crystal	case	functional	remark	result
hydroxylated SiO₂(101) in the α-cristobalite phase with 4.9 single (Q³) silanol sites per nm²	reaction Ru(tmm)(CO)3 → Ru(tmm)(CO)2* + CO (Ru(tmm)(CO)3 = tricarbonyl(trimethylenemethane)ruthenium) at a full inhibitor layer of (dimethylamino)trimethylsilane (bound by SiMe3(NMe2) + H* → SiC3H9* + C2H7N; 2.5 per nm²), less one molecule per cell,, 1.63 nm² periodic slab model	rev-vdW-DF2//r2SCAN+rVV10	not checked against measurements	transition-state energy (relative to the separated reactants) 1.26 eV; activation barrier (from the adsorbed state) 1.89 eV; shift of the transition-state energy by the inhibitor (inhibited less uninhibited surface, each at its best site) 0.06 eV; reaction energy (from the separated reactants to the adsorbed products) 0.88 eV; reaction energy (from the separated reactants to the separated products) 1.12 eV
clean copper (111) surface	reaction Ru(chd)(CO)3 → Ru(chd)(CO)2* + CO* (Ru(chd)(CO)3 = tricarbonyl(1,3-cyclohexadiene)ruthenium) at a full inhibitor layer of acetylacetone (enol) (bound by Hacac → C5H7O2* + ½ H2; 2.7 per nm²), less one molecule per cell,, 1.48 nm² periodic slab model	optB88-vdW//r2SCAN+rVV10	not checked against measurements; the inhibitors move aside, over an unknown barrier	transition-state energy (relative to the separated reactants) -0.41 eV; activation barrier (from the adsorbed state) 0.66 eV; shift of the transition-state energy by the inhibitor (inhibited less uninhibited surface, each at its best site) 0.08 eV; reaction energy (from the separated reactants to the adsorbed products) -1.19 eV
a-HfO₂ (6.7 OH/nm²)	reaction O-H* + HfCp(OMe)3 → O-Hf(OMe)3* + CpH (HfCp(OMe)3 = (cyclopentadienyl)trimethoxohafnium) at a full inhibitor layer of acetic acid (bound by AcOH + OH* → C2H3O2* + H2O; 6.7 per nm²), less one molecule per cell,, 1.19 nm² periodic slab model	ωB97M-V//r2SCAN+rVV10	not checked against measurements; a surface atom is drawn up, over an unknown barrier; an unconfirmed saddle; one patch of a glass that a learned potential made	transition-state energy (relative to the separated reactants) 0.71 eV; activation barrier (from the adsorbed state) 1.78 eV; shift of the transition-state energy by the inhibitor (inhibited less uninhibited surface, each at its best site) 2.22 eV
TiN(111) with θ(O) = 1 at the next N sites and θ(H) = 1/3 on top of the O	reaction O-H* + Mo(C6H6)2 → O-Mo(C6H6)(C6H6·H)*, 0.93 nm² periodic slab model	r2SCAN+rVV10	this method missed its lab check on barriers; a lower path may exist; a structure isn't fully relaxed; the path was followed in a higher electronic state	transition-state energy (relative to the separated reactants) 0.94 eV